Computed values

A surface Ru atom (bonded to H and 9 Ru, and to 2 B of the adsorbate; 1.1 Å below the adsorbate-free surface's top heavy atom) beside reacted B2H6 (split into B2H5 (on Ru) and H (on Ru)) on (2×2)-O_hcp/Ru(0001) at θ_O = 0.25 (surface coverage 0.99 nm⁻²) was studied in r2SCAN+rVV10 (remark: other products may be lower), where its interatomic distance between bonded Ru and H atoms equals 1.78 Å, its lower end of the Ru–Ru bond-length range equals 2.65 Å, its max. Ru-Ru bond distance equals 2.75 Å and its bond length between surface Ru and adsorbate B equals 2.18 Å.